Relaxed structures from a DFT study of La on C's site in SiC (P63mc); 4H polytype, hexagonal (h) C site, La relaxed off the site

They can include metastable forms, forms that only their symmetry keeps from distorting, and reference structures, such as a clean host or a free molecule. Many lattices were held, and may come from another functional.

A supercell with the defect (35 C, 1 La and 36 Si atoms, charge +2, net moment 1 μB), relaxed in r2SCAN:
72
Lattice="9.228 0 0 4.614 7.9917 0 0 0 10.0714" pbc="T T T"
Si 4.619 2.659 0.008
Si 6.162 5.332 0.007
Si 12.304 5.331 0.007
Si 9.281 1.804 1.559
C 3.077 0.001 1.886
C 1.602 2.699 1.865
C 4.613 2.663 1.885
C 7.664 2.669 1.855
C 3.077 5.324 1.884
C 6.151 5.325 1.888
C 9.231 5.325 1.886
C 4.608 7.962 1.853
C 10.756 7.983 1.884
Si 3.09 1.768 2.521
Si 6.121 1.763 2.484
Si 4.61 4.436 2.504
Si 7.695 4.45 2.49
Si 10.768 4.453 2.521
Si 6.165 7.099 2.49
Si 9.22 7.097 2.517
Si 12.28 7.081 2.484
La 8.759 1.504 4.071
C 3.105 1.764 4.408
C 6.137 1.752 4.4
C 4.599 4.429 4.385
C 7.72 4.45 4.381
C 10.772 4.468 4.406
C 6.178 7.123 4.379
C 9.217 7.095 4.405
C 12.276 7.099 4.401
Si 3.086 0.008 5.044
Si 6.132 5.315 5.045
Si 9.242 5.329 5.044
Si 1.685 2.746 5.145
Si 4.581 2.674 5.053
Si 3.069 5.292 5.052
Si 10.725 7.966 5.06
Si 7.031 3.062 5.352
Si 4.632 7.221 5.351
C 4.606 2.656 6.941
C 6.17 5.336 6.949
C 9.227 5.328 6.917
C 12.295 5.322 6.94
C 7.692 7.988 6.917
C 10.754 7.983 6.922
C 9.228 0.018 6.985
C 1.577 2.685 7.001
C 7.706 2.652 6.986
Si 1.565 0.897 7.552
Si 4.605 0.885 7.564
Si 7.663 0.87 7.556
Si 3.099 3.563 7.587
Si 6.115 3.571 7.6
Si 9.251 3.568 7.552
Si 4.614 6.172 7.599
Si 7.701 6.22 7.566
Si 10.761 6.207 7.564
C 1.563 0.881 9.431
C 7.67 0.874 9.426
C 9.237 3.573 9.431
C 4.616 0.889 9.45
C 3.121 3.576 9.452
C 6.135 3.565 9.46
C 4.618 6.19 9.458
C 7.695 6.217 9.453
C 10.769 6.213 9.45
Si 1.591 2.692 9.985
Si 7.671 2.674 9.989
Si 4.615 7.965 9.989
Si 9.232 5.336 10.068
Si 7.701 7.988 10.068
Si 10.755 7.983 10.063

A supercell with the defect (127 C, 1 La and 128 Si atoms, charge +2, net moment 1 μB), relaxed in r2SCAN:
256
Lattice="12.304 0 0 6.152 10.6556 0 0 0 20.1428" pbc="T T T"
Si 12.352 1.803 1.551
C 10.734 2.673 1.845
C 6.144 10.621 1.844
C 3.076 0.003 1.879
C 6.148 0.001 1.885
C 1.599 2.699 1.859
C 4.618 2.667 1.878
C 7.68 2.67 1.873
C 3.081 5.33 1.878
C 6.149 5.326 1.869
C 9.223 5.326 1.874
C 12.306 5.327 1.879
C 4.615 7.98 1.872
C 7.686 7.988 1.874
C 10.766 7.992 1.883
C 13.841 7.988 1.885
C 15.367 10.648 1.876
Si 3.101 1.774 2.517
Si 6.147 1.777 2.513
Si 9.189 1.767 2.477
Si 4.616 4.441 2.512
Si 7.681 4.446 2.502
Si 10.766 4.458 2.485
Si 13.852 4.462 2.517
Si 6.153 7.093 2.501
Si 9.231 7.106 2.503
Si 12.304 7.107 2.516
Si 15.378 7.099 2.513
Si 16.891 9.738 2.477
Si 7.706 9.759 2.485
Si 10.768 9.767 2.516
Si 13.828 9.76 2.513
La 11.823 1.503 4.072
C 3.128 1.775 4.41
C 6.151 1.776 4.41
C 9.195 1.759 4.399
C 4.616 4.442 4.411
C 7.675 4.452 4.397
C 10.786 4.467 4.384
C 13.865 4.484 4.41
C 6.154 7.086 4.397
C 9.24 7.112 4.4
C 12.304 7.103 4.411
C 15.378 7.104 4.41
C 16.886 9.749 4.399
C 7.723 9.772 4.383
C 10.766 9.769 4.411
C 13.832 9.763 4.409
Si 3.094 0.014 5.049
Si 6.144 0.001 5.043
Si 4.632 2.672 5.048
Si 3.091 5.339 5.048
Si 6.141 5.322 5.043
Si 12.325 5.337 5.049
Si 9.192 5.365 5.046
Si 7.703 7.943 5.046
Si 10.775 7.997 5.042
Si 13.839 7.985 5.043
Si 7.634 2.684 5.058
Si 1.692 2.751 5.14
Si 4.603 7.935 5.058
Si 15.337 10.631 5.068
Si 10.09 3.081 5.363
Si 6.175 9.865 5.361
C 3.073 0.001 6.928
C 6.148 -0.001 6.926
C 4.617 2.668 6.934
C 7.672 2.66 6.949
C 3.08 5.329 6.934
C 6.152 5.328 6.932
C 9.228 5.345 6.941
C 12.303 5.326 6.928
C 7.704 7.984 6.94
C 10.768 7.993 6.924
C 13.839 7.99 6.926
C 16.905 7.979 6.949
C 15.373 10.652 6.936
C 12.304 0.014 6.995
C 1.575 2.686 7.004
C 10.776 2.659 6.997
Si 1.559 0.902 7.585
Si 4.615 0.892 7.567
Si 7.672 0.884 7.577
Si 10.745 0.877 7.592
Si 3.101 3.567 7.602
Si 6.139 3.554 7.581
Si 9.184 3.576 7.624
Si 12.326 3.564 7.585
Si 4.609 6.205 7.58
Si 7.686 6.214 7.581
Si 10.769 6.225 7.571
Si 13.845 6.216 7.567
Si 6.15 8.83 7.622
Si 9.237 8.878 7.571
Si 12.302 8.879 7.562
Si 15.368 8.867 7.577
C 1.539 0.887 9.464
C 4.612 0.889 9.455
C 7.687 0.887 9.46
C 10.761 0.885 9.464
C 3.088 3.559 9.479
C 6.149 3.553 9.464
C 9.217 3.557 9.487
C 12.303 3.553 9.464
C 4.614 6.213 9.463
C 7.686 6.214 9.463
C 10.765 6.215 9.456
C 13.842 6.214 9.455
C 6.151 8.868 9.485
C 9.226 8.879 9.456
C 12.302 8.879 9.45
C 15.377 8.878 9.459
Si 0.002 0 10.09
Si 3.078 0 10.086
Si 1.544 2.667 10.088
Si 4.617 2.664 10.093
Si 7.681 2.662 10.096
Si 10.767 2.666 10.091
Si 3.077 5.331 10.093
Si 6.15 5.327 10.092
Si 9.227 5.336 10.095
Si 12.305 5.331 10.086
Si 7.697 7.988 10.094
Si 10.767 7.993 10.081
Si 13.838 7.99 10.081
Si 16.911 7.985 10.095
Si 12.3 10.653 10.081
Si 15.374 10.653 10.09
C 0 0.001 11.967
C 3.078 0 11.965
C 6.152 0 11.962
C 9.227 0 11.966
C 1.54 2.665 11.967
C 4.617 2.663 11.97
C 7.688 2.663 11.971
C 10.767 2.664 11.967
C 6.152 5.329 11.969
C 9.229 5.331 11.97
C 12.305 5.33 11.965
C 15.38 5.332 11.97
C 7.693 7.991 11.97
C 10.767 7.993 11.962
C 13.841 7.992 11.962
C 16.916 7.991 11.97
Si 3.079 1.777 12.594
Si 6.153 1.774 12.597
Si 9.229 1.777 12.594
Si 12.307 1.778 12.594
Si 4.615 4.441 12.596
Si 7.691 4.442 12.597
Si 10.768 4.443 12.594
Si 13.844 4.443 12.594
Si 6.153 7.105 12.597
Si 9.232 7.107 12.597
Si 12.305 7.107 12.592
Si 15.378 7.106 12.597
Si 7.693 9.769 12.594
Si 10.769 9.768 12.592
Si 13.841 9.768 12.592
Si 16.918 9.769 12.594
C 3.08 1.778 14.482
C 6.155 1.775 14.483
C 9.23 1.778 14.482
C 12.308 1.779 14.483
C 4.617 4.442 14.485
C 7.693 4.442 14.485
C 10.769 4.444 14.482
C 13.845 4.444 14.482
C 6.155 7.107 14.485
C 9.233 7.108 14.484
C 12.307 7.109 14.481
C 15.38 7.108 14.483
C 7.694 9.77 14.482
C 10.771 9.769 14.481
C 13.842 9.769 14.481
C 16.92 9.77 14.482
Si 0.002 0 15.094
Si 3.082 0 15.096
Si 6.154 0 15.102
Si 9.226 0 15.095
Si 1.542 2.667 15.095
Si 4.618 2.664 15.098
Si 7.69 2.664 15.098
Si 10.767 2.667 15.094
Si 3.078 5.332 15.098
Si 6.154 5.33 15.102
Si 9.23 5.332 15.099
Si 12.306 5.334 15.096
Si 4.614 7.993 15.098
Si 7.694 7.993 15.099
Si 10.769 7.994 15.103
Si 13.842 7.994 15.102
C 6.153 -0.001 16.991
C 1.544 2.668 16.984
C 4.62 2.663 16.983
C 7.688 2.663 16.984
C 10.765 2.667 16.984
C 6.153 5.329 16.989
C 9.23 5.333 16.985
C 12.305 5.336 16.982
C 15.381 5.334 16.983
C 7.695 7.991 16.985
C 10.768 7.993 16.992
C 13.841 7.993 16.991
C 16.916 7.991 16.984
C 6.154 10.654 16.983
C 9.235 10.653 16.982
C 15.375 10.653 16.981
Si 1.547 0.885 17.587
Si 4.617 0.888 17.612
Si 7.687 0.887 17.61
Si 10.758 0.883 17.585
Si 3.09 3.56 17.592
Si 6.152 3.552 17.61
Si 9.219 3.558 17.594
Si 12.306 3.561 17.587
Si 4.615 6.216 17.61
Si 7.69 6.216 17.61
Si 10.766 6.218 17.612
Si 13.843 6.218 17.612
Si 6.153 8.868 17.593
Si 9.23 8.879 17.612
Si 12.304 8.88 17.618
Si 15.378 8.878 17.61
C 1.557 0.88 19.484
C 4.616 0.889 19.511
C 7.684 0.887 19.51
C 10.744 0.874 19.479
C 3.108 3.57 19.483
C 6.152 3.552 19.506
C 9.206 3.563 19.487
C 12.307 3.572 19.483
C 4.614 6.214 19.506
C 7.688 6.214 19.508
C 10.764 6.216 19.511
C 13.844 6.216 19.511
C 6.151 8.853 19.486
C 9.228 8.877 19.511
C 12.303 8.879 19.516
C 15.377 8.874 19.51
Si 1.585 2.691 20.038
Si 10.737 2.676 20.038
Si 6.149 10.622 20.038
Si 4.625 2.664 20.128
Si 7.681 2.665 20.119
Si 3.082 5.336 20.128
Si 6.151 5.327 20.123
Si 9.224 5.334 20.121
Si 12.306 5.34 20.123
Si 4.61 7.982 20.118
Si 7.694 7.985 20.121
Si 10.767 7.992 20.132
Si 13.84 7.99 20.133
Si 15.365 10.647 20.114
Si 9.24 10.651 20.123
Si 12.302 10.654 20.133

A supercell with the defect (35 C, 1 La and 36 Si atoms, charge +2, net moment 1 μB), relaxed in HSE06 with r2SCAN's correction to the forces for the k-mesh:
72
Lattice="9.2062 0 0 4.6031 7.9728 0 0 0 10.0483" pbc="T T T"
Si 4.603 2.652 0.007
Si 6.144 5.32 0.007
Si 12.269 5.319 0.006
Si 9.26 1.804 1.541
C 7.647 2.662 1.849
C 4.595 7.948 1.848
C 3.068 0.003 1.879
C 1.595 2.693 1.857
C 4.6 2.659 1.88
C 3.068 5.313 1.879
C 6.136 5.314 1.883
C 9.208 5.314 1.879
C 10.728 7.966 1.879
Si 3.083 1.768 2.513
Si 6.108 1.763 2.477
Si 4.601 4.429 2.496
Si 7.679 4.442 2.481
Si 10.743 4.446 2.513
Si 6.151 7.088 2.481
Si 9.199 7.084 2.509
Si 12.252 7.069 2.476
La 8.737 1.504 4.051
C 3.101 1.769 4.395
C 6.131 1.758 4.389
C 4.595 4.428 4.373
C 7.71 4.445 4.367
C 10.751 4.464 4.393
C 6.167 7.117 4.365
C 9.2 7.087 4.393
C 12.256 7.094 4.389
Si 3.081 0.015 5.03
Si 4.569 2.673 5.036
Si 3.062 5.283 5.036
Si 6.125 5.311 5.025
Si 9.223 5.322 5.03
Si 10.702 7.954 5.046
Si 1.676 2.742 5.131
Si 7.014 3.063 5.341
Si 4.623 7.205 5.341
C 4.598 2.653 6.92
C 6.155 5.326 6.928
C 9.205 5.318 6.898
C 12.267 5.314 6.92
C 7.673 7.971 6.898
C 10.728 7.967 6.905
C 9.205 0.02 6.968
C 7.687 2.648 6.97
C 1.574 2.682 6.985
Si 1.558 0.895 7.534
Si 4.591 0.884 7.544
Si 7.641 0.868 7.538
Si 9.226 3.56 7.534
Si 7.68 6.206 7.546
Si 10.733 6.192 7.544
Si 3.091 3.557 7.566
Si 6.097 3.564 7.584
Si 4.601 6.156 7.583
C 1.55 0.877 9.409
C 4.597 0.885 9.426
C 7.644 0.869 9.404
C 3.11 3.567 9.427
C 6.111 3.556 9.438
C 9.207 3.561 9.41
C 4.6 6.171 9.436
C 7.669 6.199 9.429
C 10.737 6.195 9.426
Si 1.587 2.689 9.955
Si 7.644 2.67 9.962
Si 9.206 5.324 10.043
Si 4.599 7.943 9.961
Si 7.678 7.97 10.043
Si 10.725 7.964 10.038

A supercell with the defect (35 C, 1 La and 36 Si atoms, charge +2, net moment 1 μB), relaxed in PBEsol with r2SCAN's correction to the forces for the k-mesh:
72
Lattice="9.2371 0 0 4.6185 7.9995 0 0 0 10.0796" pbc="T T T"
Si 4.618 2.659 0.01
Si 6.163 5.336 0.007
Si 12.308 5.338 0.007
Si 9.298 1.809 1.549
C 3.079 0.003 1.884
C 1.607 2.707 1.859
C 4.616 2.666 1.889
C 7.677 2.666 1.858
C 3.079 5.333 1.885
C 6.156 5.329 1.888
C 9.239 5.333 1.883
C 4.612 7.973 1.854
C 10.763 7.991 1.883
Si 3.093 1.773 2.522
Si 6.13 1.765 2.487
Si 4.616 4.444 2.504
Si 7.707 4.454 2.487
Si 10.779 4.464 2.519
Si 6.173 7.11 2.488
Si 9.229 7.108 2.517
Si 12.294 7.096 2.485
La 8.755 1.523 4.057
C 3.104 1.772 4.41
C 6.152 1.766 4.404
C 4.606 4.442 4.388
C 7.742 4.459 4.376
C 10.784 4.479 4.406
C 6.198 7.13 4.377
C 9.234 7.112 4.406
C 12.301 7.123 4.404
Si 3.094 0.014 5.048
Si 6.154 5.323 5.035
Si 9.255 5.34 5.046
Si 4.581 2.683 5.054
Si 1.684 2.755 5.149
Si 3.072 5.301 5.052
Si 10.741 7.984 5.064
Si 7.035 3.073 5.361
Si 4.642 7.235 5.35
C 4.612 2.662 6.942
C 9.235 5.336 6.92
C 12.308 5.336 6.94
C 7.699 7.999 6.922
C 10.763 7.994 6.928
C 9.237 0.025 6.982
C 1.578 2.691 7.009
C 7.711 2.659 6.996
C 6.172 5.345 6.95
Si 1.563 0.9 7.557
Si 4.606 0.888 7.568
Si 7.666 0.871 7.561
Si 3.101 3.57 7.586
Si 6.117 3.578 7.609
Si 9.256 3.571 7.559
Si 4.617 6.177 7.604
Si 7.704 6.227 7.568
Si 10.767 6.213 7.567
C 1.553 0.881 9.441
C 7.67 0.869 9.435
C 9.238 3.57 9.442
C 4.611 0.887 9.456
C 3.124 3.581 9.455
C 6.129 3.565 9.472
C 4.613 6.191 9.464
C 7.692 6.218 9.457
C 10.771 6.215 9.454
Si 1.596 2.7 9.985
Si 7.671 2.676 9.994
Si 4.614 7.967 9.995
Si 9.235 5.341 10.074
Si 7.702 7.995 10.075
Si 10.759 7.989 10.07
